Calculations on SrSn4S5 (Immm) with vdW-DF2 (remark: doubtful) yield an electron effective mass of 0.43 m_e. Calculations on SrAl2S4 (I422) with PET-MAD-S 1.6 (machine-learned potential) (remark: without LO-TO splitting) yield a highest zone-center phonon of 519 cm-1.